When Bi4 Nd4 O6 Sr2 Te1 Y2 in I4mm, No. 107 is calculated with DFT-r2SCAN, the density ρ is 7.14 g/cm³, the energy relative to competing phases is 48 meV/atom and the N(E_F) is 0.15 per eV per atom.
When AlSi8As in R3m is calculated with r2SCAN+rVV10, the density ρ is 2.63 g/cm³, the energy relative to competing phases is 32 meV/atom and the E_coh is 4.62 eV per atom.
When B2 S4 W1 in P3, No. 143 is calculated with r2SCAN+rVV10, the E_f is -0.65 eV per atom.
When Dy1 O1 Si3 in P-3m1, No. 164 is calculated with DFT-HSE06 (remark: 4f levels left out), the computed E_g^dir is 1.60 eV.